crystal; case; method; remark; result
Si0.5Ge0.5(100), with OH on each dimer's Si and H on its Ge, on alternate sides of the row; "reaction O-[C3H9Si]* + MoCl5 → O-MoCl4* + [C3H9Si]Cl at a full inhibitor layer of (dimethylamino)trimethylsilane (bound by SiMe3(NMe2) + H* → SiC3H9* + C2H7N; 3.3 per nm²), 1.22 nm² cell"; optB88-vdW//r2SCAN+rVV10; "not checked against measurements; one random arrangement of the alloy"; reaction energy (from the separated reactants to the separated products) -0.68 eV
amorphous HfO2 with 6.7 OH per 100 Å² of surface; reaction CoCp(CO)2 → Co(CO)2* + C5H5* (CoCp(CO)2 = dicarbonyl(cyclopentadienyl)cobalt), A = 1.19 nm² per cell; optB88-vdW//r2SCAN+rVV10; "not checked against measurements; one patch of a glass that a learned potential made"; reaction energy (from the separated reactants to the adsorbed products) 0.44 eV
Si(100)(2×1) saturated with one OH/H pair per dimer (all OH on one side of the row); reaction O-H* + Hf(NEtMe)4 → O-Hf(NEtMe)3* + HNEtMe (Hf(NEtMe)4 = tetrakis(ethylmethylamido)hafnium), A = 1.18 nm² per cell; ωB97M-V//r2SCAN+rVV10; not checked against measurements; "reaction energy (from the separated reactants to the adsorbed products) -2.73 eV; reaction energy (from the separated reactants to the separated products) -1.71 eV; desorption energy of the gaseous product 1.02 eV"
a-Si3N4 surface at coverages of 4.3 nm⁻² for F and 4.3 nm⁻² for NH; reaction N-H* + Ru(PhEt)(Et-chd) → N-Ru(Et-chd)(PhEt·H)* (Ru(PhEt)(Et-chd) = (1-ethyl-1,4-cyclohexadiene)(ethylbenzene)ruthenium), A = 1.16 nm² per cell; HSE06-D3(BJ)//r2SCAN+rVV10; "not checked against measurements; its edge-sharing tetrahedra may be unusually reactive; one patch of a glass that a learned potential made; the slab has a lower form"; reaction energy (from the separated reactants to the adsorbed products, with the surface annealed) -0.21 eV
α-cristobalite SiO2(101) with 4.9 Si-H per nm²; reaction Si-H* + RuCp2 → Si-Ru(C5H5)* + CpH (RuCp2 = bis(cyclopentadienyl)ruthenium), 1.63 nm² cell; HSE06-D3(BJ)//r2SCAN+rVV10; not checked against measurements; "reaction energy (from the separated reactants to the adsorbed products) 1.74 eV; reaction energy (from the separated reactants to the separated products) 2.40 eV; desorption energy of the gaseous product 0.66 eV"
clean W(110) surface; "reaction Si2Cl6 → Si(SiCl3)Cl2* + Cl* at a full inhibitor layer of butanethiol (bound by BuSH → C4H9S* + ½ H2; 6.1 per nm²), less one molecule per cell,, A = 1.48 nm² per cell"; rev-vdW-DF2//r2SCAN+rVV10; "not checked against measurements; other bonds change too; the reference layer relaxed to a lower form"; reaction energy (from the separated reactants to the adsorbed products) -0.26 eV
amorphous MoO3 with 4.1 OH per nm² (a model of molybdenum's native oxide), carrying the product of O-H* + Mo(NMe2)4 → O-Mo(NMe2)3* + HNMe2; reaction Mo(NMe2)3* + H2 → MoH(NMe2)2* + HNMe2, A = 1.46 nm² per cell; optB88-vdW//r2SCAN+rVV10; "not checked against measurements; a structure isn't fully relaxed; its electronic state is in doubt; one patch of a glass that a learned potential made; the precursor's own reaction is doubtful"; "reaction energy (from the separated reactants to the separated products) 0.69 eV; desorption energy of the gaseous product 0.79 eV"
clean (100) surface of TiN; "reaction [C2H5S]* + MoCl5 → Cl* + [C2H5S]MoCl4* at a full inhibitor layer of diethyl disulfide (bound by Et2S2 → 2 C2H5S*; 2.8 per nm²), less one molecule per cell,, A = 1.78 nm² per cell"; r2SCAN+rVV10; "not checked against measurements; in the adsorbed product the ligand only bridges to the surface"; reaction energy (from the separated reactants to the adsorbed products) -3.92 eV
bare Ru(0001); "reaction Hf(NMe2)4 → C8H23HfN4* + H* (by C-H scission; Hf(NMe2)4 = tetrakis(dimethylamido)hafnium) at a full inhibitor layer of CF3C2H4SH (bound by CF3C2H4SH → C3H4SF3* + ½ H2; 5.7 per nm²), less one molecule per cell,, 1.57 nm² cell"; optB88-vdW//r2SCAN+rVV10; "not checked against measurements; a product has no bond to the surface, and might desorb; the reference layer relaxed to a lower form"; reaction energy (from the separated reactants to the adsorbed products) -0.08 eV
clean Pt(111) surface; "reaction Ru(tmm)(CO)3 → Ru(tmm)(CO)2* + CO* (Ru(tmm)(CO)3 = tricarbonyl(trimethylenemethane)ruthenium) at a full inhibitor layer of butylphosphonic acid (bound by BuPO3H2 → PC4H10O3* + ½ H2; 4.8 per nm²), less one molecule per cell,, A = 1.67 nm² per cell"; rev-vdW-DF2//r2SCAN+rVV10; "not checked against measurements; the reference layer relaxed to a lower form"; reaction energy (from the separated reactants to the adsorbed products) -0.61 eV
amorphous Al2O3 with 7.2 OH per 100 Å² of surface; "reaction O-[C8H11O2Si]* + MoO2Cl2 → O-MoOCl2(O[C8H11O2Si])* at a full inhibitor layer of trimethoxy(phenyl)silane (bound by SiPh(OMe)3 + H* → SiC8H11O2* + CH4O; 1.8 per nm²), A = 1.11 nm² per cell"; ωB97M-V//r2SCAN+rVV10; "not checked against measurements; one patch of a glass that a learned potential made; the slab has a lower form"; reaction energy (from the separated reactants to the adsorbed products) -1.03 eV
clean Co(0001) surface; reaction Ru(PhEt)(Et-chd) → Ru(Et-chd)* + PhEt* (Ru(PhEt)(Et-chd) = (1-ethyl-1,4-cyclohexadiene)(ethylbenzene)ruthenium), A = 1.47 nm² per cell; r2SCAN+rVV10; not checked against measurements; reaction energy (from the separated reactants to the adsorbed products) -3.01 eV
clean Cu(111) surface; "reaction [C5H7O2]* + CoCp(CO)2 → [C5H7O2]Co(C5H5)(CO)* + CO (CoCp(CO)2 = dicarbonyl(cyclopentadienyl)cobalt) at a full inhibitor layer of acetylacetone (enol) (bound by Hacac → C5H7O2* + ½ H2; 2.7 per nm²), A = 1.48 nm² per cell"; r2SCAN+rVV10; not checked against measurements; "reaction energy (from the separated reactants to the adsorbed products) 1.20 eV; reaction energy (from the separated reactants to the separated products) 1.67 eV"
bare c-TaN(100) (distorted); "reaction Hf(NMe2)4 → C8H23HfN4* + H* (by C-H scission, on the surface's metal atoms; Hf(NMe2)4 = tetrakis(dimethylamido)hafnium) at a full inhibitor layer of 3-hexyne (bound by hexyne → C6H9* + ½ H2; 3.2 per nm²), A = 1.54 nm² per cell"; rev-vdW-DF2//r2SCAN+rVV10; "not checked against measurements; a product has no bond to the surface, and might desorb; its electronic state is in doubt; the ideal slab's distortion is peculiar to this cell"; reaction energy (from the separated reactants to the adsorbed products) 0.42 eV
clean Mo(110) surface; "reaction C3H4F3S* → C3H4F3* + S* at a full inhibitor layer of CF3C2H4SH (bound by CF3C2H4SH → C3H4SF3* + ½ H2; 5.9 per nm²), A = 1.54 nm² per cell"; rev-vdW-DF2//r2SCAN+rVV10; "r2SCAN+rVV10 missed its lab check on layers' densities and losses; the products may lie far above their lowest places"; reaction energy (to the adsorbed products) -0.27 eV
product state of O-H* + RuCp2 → O-Ru(C5H5)* + CpH on amorphous TiO2 with 4.1 OH per nm²; reaction Ru(C5H5)* + H2 → RuH(C5H5)* + H* (with that H on an atom that held the fragment), A = 1.46 nm² per cell; optB88-vdW//r2SCAN+rVV10; "not checked against measurements; one patch of a glass that a learned potential made; the path runs on past a lower product"; reaction energy (from the separated reactants to the adsorbed products) 0.27 eV